Simulation summary

Formula; System; Theory; Remark; Result
pair of neutral Sc and Ba atoms in vacuum; lowest electronic state found, unrestricted calculation; scalar-relativistic Hartree-Fock; unlike r2SCAN's; "number of spin-up minus spin-down electrons with the atoms 0.4 Å apart 3; number of spin-up minus spin-down electrons with the atoms 0.45 Å apart 1; number of spin-up minus spin-down electrons with the atoms 0.7 Å apart 3; number of spin-up minus spin-down electrons with the atoms 2.4 Å apart 1; number of spin-up minus spin-down electrons with the atoms 2.6 Å apart 1"
pair of neutral La and Hg atoms in vacuum; lowest electronic state found, unrestricted calculation; scalar-relativistic ωB97M-V; unlike r2SCAN's; "number of spin-up minus spin-down electrons with the atoms 0.8 Å apart 5; number of spin-up minus spin-down electrons with the atoms 1 Å apart 3"
pair of neutral Ne and As atoms in vacuum; lowest electronic state found, unrestricted calculation; scalar-relativistic Hartree-Fock; unlike r2SCAN's; "number of spin-up minus spin-down electrons with the atoms 0.25 Å apart 3; number of spin-up minus spin-down electrons with the atoms 0.3 Å apart 3; number of spin-up minus spin-down electrons with the atoms 1.8 Å apart 3"
pair of neutral Pd and I atoms in vacuum; lowest electronic state found, unrestricted calculation; scalar-relativistic LDA; unlike r2SCAN's; number of spin-up minus spin-down electrons with the atoms 0.4 Å apart 1
pair of neutral Si and Kr atoms in vacuum; lowest electronic state found, unrestricted calculation; scalar-relativistic MP2; unlike r2SCAN's; "number of spin-up minus spin-down electrons with the atoms 0.6 Å apart 2; number of spin-up minus spin-down electrons with the atoms 0.7 Å apart 2"
an isolated pair of neutral K and Tc atoms; lowest electronic state found, spin-unrestricted; scalar-relativistic r2SCAN; -; "number of spin-up minus spin-down electrons with the atoms 1.2 Å apart 2; number of spin-up minus spin-down electrons with the atoms 1.3 Å apart 2; number of spin-up minus spin-down electrons with the atoms 1.4 Å apart 2; number of spin-up minus spin-down electrons with the atoms 1.8 Å apart 2; number of spin-up minus spin-down electrons with the atoms 2 Å apart 4; number of spin-up minus spin-down electrons with the atoms 2.2 Å apart 4"
pair of neutral Tc and Pb atoms in vacuum; lowest electronic state found, unrestricted calculation; scalar-relativistic r2SCAN; spin-contaminated, so the true ground state's may differ; "number of spin-up minus spin-down electrons with the atoms 2 Å apart 3; number of spin-up minus spin-down electrons with the atoms 2.2 Å apart 3; number of spin-up minus spin-down electrons with the atoms 2.4 Å apart 3"
an isolated pair of neutral Xe and W atoms; lowest electronic state found, spin-unrestricted; scalar-relativistic r2SCAN; spin-contaminated, so the true ground state's may differ; "number of spin-up minus spin-down electrons with the atoms 0.45 Å apart 0.00; number of spin-up minus spin-down electrons with the atoms 0.6 Å apart 0.00"
pair of neutral N and Na atoms in vacuum; lowest electronic state found, unrestricted calculation; scalar-relativistic CCSD(T); unlike r2SCAN's; number of spin-up minus spin-down electrons with the atoms 1.4 Å apart 0.00
an isolated pair of neutral V and Zn atoms; lowest electronic state found, spin-unrestricted; scalar-relativistic LDA; unlike r2SCAN's; number of spin-up minus spin-down electrons with the atoms 1.1 Å apart 3
an isolated pair of neutral Cu and Hg atoms; lowest electronic state found, spin-unrestricted; scalar-relativistic Hartree-Fock; unlike r2SCAN's; "number of spin-up minus spin-down electrons with the atoms 0.45 Å apart 3; number of spin-up minus spin-down electrons with the atoms 0.9 Å apart 3; number of spin-up minus spin-down electrons with the atoms 1.1 Å apart 3; number of spin-up minus spin-down electrons with the atoms 1.2 Å apart 3"
pair of neutral Sr and Cs atoms in vacuum; lowest electronic state found, unrestricted calculation; scalar-relativistic r2SCAN; -; "number of spin-up minus spin-down electrons with the atoms 3.75 Å apart 1; number of spin-up minus spin-down electrons with the atoms 4 Å apart 1; number of spin-up minus spin-down electrons with the atoms 4.4 Å apart 1"
pair of neutral Zn and W atoms in vacuum; lowest electronic state found, unrestricted calculation; scalar-relativistic Hartree-Fock; unlike r2SCAN's; "number of spin-up minus spin-down electrons with the atoms 1.5 Å apart 6; number of spin-up minus spin-down electrons with the atoms 1.6 Å apart 6"
pair of neutral Mg and Ba atoms in vacuum; lowest electronic state found, unrestricted calculation; scalar-relativistic r2SCAN; spin-contaminated, so the true ground state's may differ; "number of spin-up minus spin-down electrons with the atoms 0.7 Å apart 2; number of spin-up minus spin-down electrons with the atoms 1.1 Å apart 2; number of spin-up minus spin-down electrons with the atoms 3.5 Å apart 0.00"
pair of neutral Nb and Hf atoms in vacuum; lowest electronic state found, unrestricted calculation; scalar-relativistic r2SCAN; spin-contaminated, so the true ground state's may differ; number of spin-up minus spin-down electrons with the atoms 1.8 Å apart 1
an isolated pair of neutral K and Sb atoms; lowest electronic state found, spin-unrestricted; scalar-relativistic r2SCAN; -; "number of spin-up minus spin-down electrons with the atoms 0.7 Å apart 4; number of spin-up minus spin-down electrons with the atoms 0.8 Å apart 4; number of spin-up minus spin-down electrons with the atoms 0.9 Å apart 2; number of spin-up minus spin-down electrons with the atoms 1 Å apart 0.00; number of spin-up minus spin-down electrons with the atoms 1.1 Å apart 0.00; number of spin-up minus spin-down electrons with the atoms 1.2 Å apart 0.00"
pair of neutral Na and Lu atoms in vacuum; lowest electronic state found, unrestricted calculation; scalar-relativistic MP2; unlike r2SCAN's; "number of spin-up minus spin-down electrons with the atoms 0.8 Å apart 2; number of spin-up minus spin-down electrons with the atoms 0.9 Å apart 2; number of spin-up minus spin-down electrons with the atoms 1 Å apart 2; number of spin-up minus spin-down electrons with the atoms 1.3 Å apart 2; number of spin-up minus spin-down electrons with the atoms 3 Å apart 0.00"
pair of neutral Mn and Zn atoms in vacuum; lowest electronic state found, unrestricted calculation; scalar-relativistic r2SCAN; -; "number of spin-up minus spin-down electrons with the atoms 0.6 Å apart 3; number of spin-up minus spin-down electrons with the atoms 0.7 Å apart 3; number of spin-up minus spin-down electrons with the atoms 0.8 Å apart 3; number of spin-up minus spin-down electrons with the atoms 0.9 Å apart 3; number of spin-up minus spin-down electrons with the atoms 1 Å apart 1; number of spin-up minus spin-down electrons with the atoms 1.6 Å apart 5"
pair of neutral Te and Ta atoms in vacuum; lowest electronic state found, unrestricted calculation; scalar-relativistic r2SCAN; spin-contaminated, so the true ground state's may differ; "number of spin-up minus spin-down electrons with the atoms 0.4 Å apart 1; number of spin-up minus spin-down electrons with the atoms 0.45 Å apart 1; number of spin-up minus spin-down electrons with the atoms 1.8 Å apart 1; number of spin-up minus spin-down electrons with the atoms 2 Å apart 1; number of spin-up minus spin-down electrons with the atoms 2.2 Å apart 1"
pair of neutral He and Pt atoms in vacuum; lowest electronic state found, unrestricted calculation; scalar-relativistic r2SCAN; -; "number of spin-up minus spin-down electrons with the atoms 2.4 Å apart 2; number of spin-up minus spin-down electrons with the atoms 2.6 Å apart 2"
an isolated pair of neutral He and Re atoms; lowest electronic state found, spin-unrestricted; scalar-relativistic ωB97M-V; unlike r2SCAN's; "number of spin-up minus spin-down electrons with the atoms 1 Å apart 1; number of spin-up minus spin-down electrons with the atoms 1.5 Å apart 3"
pair of neutral Kr and Ba atoms in vacuum; lowest electronic state found, unrestricted calculation; scalar-relativistic ωB97M-V; unlike r2SCAN's; "number of spin-up minus spin-down electrons with the atoms 1.3 Å apart 2; number of spin-up minus spin-down electrons with the atoms 1.6 Å apart 0.00"
pair of neutral Mg and Cl atoms in vacuum; lowest electronic state found, unrestricted calculation; scalar-relativistic r2SCAN; -; "number of spin-up minus spin-down electrons with the atoms 0.4 Å apart 3; number of spin-up minus spin-down electrons with the atoms 0.45 Å apart 1; number of spin-up minus spin-down electrons with the atoms 0.5 Å apart 1; number of spin-up minus spin-down electrons with the atoms 0.6 Å apart 1; number of spin-up minus spin-down electrons with the atoms 0.7 Å apart 1; number of spin-up minus spin-down electrons with the atoms 0.8 Å apart 1"
pair of neutral Ru and Ag atoms in vacuum; lowest electronic state found, unrestricted calculation; scalar-relativistic LDA; unlike r2SCAN's; "number of spin-up minus spin-down electrons with the atoms 0.7 Å apart 1; number of spin-up minus spin-down electrons with the atoms 1.5 Å apart 1; number of spin-up minus spin-down electrons with the atoms 1.6 Å apart 1"
pair of neutral Fe and Ba atoms in vacuum; lowest electronic state found, unrestricted calculation; scalar-relativistic LDA; unlike r2SCAN's; "number of spin-up minus spin-down electrons with the atoms 0.4 Å apart 2; number of spin-up minus spin-down electrons with the atoms 0.5 Å apart 2"
pair of neutral B and Ni atoms in vacuum; lowest electronic state found, unrestricted calculation; scalar-relativistic r2SCAN; -; "number of spin-up minus spin-down electrons with the atoms 0.35 Å apart 3; number of spin-up minus spin-down electrons with the atoms 0.4 Å apart 3; number of spin-up minus spin-down electrons with the atoms 0.45 Å apart 3; number of spin-up minus spin-down electrons with the atoms 0.5 Å apart 3; number of spin-up minus spin-down electrons with the atoms 0.6 Å apart 1; number of spin-up minus spin-down electrons with the atoms 0.7 Å apart 1"
pair of neutral Cr and In atoms in vacuum; lowest electronic state found, unrestricted calculation; scalar-relativistic r2SCAN; -; "number of spin-up minus spin-down electrons with the atoms 0.3 Å apart 3; number of spin-up minus spin-down electrons with the atoms 0.35 Å apart 1; number of spin-up minus spin-down electrons with the atoms 0.4 Å apart 1; number of spin-up minus spin-down electrons with the atoms 0.45 Å apart 1; number of spin-up minus spin-down electrons with the atoms 0.5 Å apart 3; number of spin-up minus spin-down electrons with the atoms 0.6 Å apart 3"
pair of neutral C and Sc atoms in vacuum; lowest electronic state found, unrestricted calculation; scalar-relativistic CCSD(T); unlike r2SCAN's; "number of spin-up minus spin-down electrons with the atoms 0.15 Å apart 3; number of spin-up minus spin-down electrons with the atoms 0.2 Å apart 1"
an isolated pair of neutral Ru and Rh atoms; lowest electronic state found, spin-unrestricted; scalar-relativistic ωB97M-V; unlike r2SCAN's; "number of spin-up minus spin-down electrons with the atoms 0.6 Å apart 3; number of spin-up minus spin-down electrons with the atoms 1.8 Å apart 1; number of spin-up minus spin-down electrons with the atoms 2 Å apart 3"
pair of neutral Rb and Te atoms in vacuum; lowest electronic state found, unrestricted calculation; scalar-relativistic PBE0; unlike r2SCAN's; number of spin-up minus spin-down electrons with the atoms 0.5 Å apart 5
pair of neutral P and Pt atoms in vacuum; lowest electronic state found, unrestricted calculation; scalar-relativistic r2SCAN; -; number of spin-up minus spin-down electrons with the atoms 2 Å apart 1
pair of neutral N and K atoms in vacuum; lowest electronic state found, unrestricted calculation; scalar-relativistic LDA; unlike r2SCAN's; "number of spin-up minus spin-down electrons with the atoms 0.2 Å apart 0.00; number of spin-up minus spin-down electrons with the atoms 0.25 Å apart 0.00; number of spin-up minus spin-down electrons with the atoms 0.3 Å apart 0.00"